formula & system & functional & remark & log10 of the uptake rate ratio of Si3N4 to SiO2 at 150 °C & log10 of the uptake rate ratio of Si3N4 to SiO2 at 250 °C \\
\hline
amorphous Si3N4 surface with 4.3 NH2 and 4.3 NH groups per nm², as against an amorphous SiO2 surface with 4.1 OH groups per nm² & initial uptake of HfCl4 after the inhibitor (dimethylamino)trimethylsilane (100 Pa; a full layer wherever it stays), precursor at 10 Pa & transition-state theory on rev-vdW-DF2//r2SCAN+rVV10 (no better than guessing on published processes) & this method missed its lab check on sticking probabilities; first steps on ideal surfaces, not a film's selectivity; one patch of a glass that a learned potential made; the slab has a lower form; this approach missed its lab check on selectivity; uptake on Si3N4 may be too high; uptake on SiO2 may be too high & 16.5 & 14.3 \\